## Ac2SiO4Te (space group Pbcm)
G0W0@r2SCAN results
calculated band gap by G0W0: 4.20 eV

## SrNdGaO4 (space group Pna21), against: CdTe
G0W0@r2SCAN results
remark: 4f levels left out
calculated band gap by G0W0: 6.10 eV

## triclinic SnGeO2F4 (space group P-1)
G0W0@r2SCAN results
calculated band gap by G0W0: 5.98 eV

## triclinic Sr4Sm4Ga3AlO16 (space group P1)
G0W0@r2SCAN results
remark: 4f levels left out
calculated band gap by G0W0: 6.15 eV

## monoclinic KLiDy2Mo4O16 (space group C2/c)
G0W0@r2SCAN results
remark: 4f levels left out
calculated band gap by G0W0: 5.35 eV

## tetragonal CdSiP2 (space group I-42d)
G0W0@r2SCAN results
calculated band gap by G0W0: 2.17 eV
experiment: band gap 2.2 eV (chalcopyrite, 298 K)

## monoclinic Ti6WO15 (space group P21/m)
G0W0@r2SCAN results
calculated band gap by G0W0: 2.85 eV

## monoclinic Li2Ca(CO3)2·2H2O (space group P21/c)
G0W0@r2SCAN results
calculated band gap by G0W0: 8.84 eV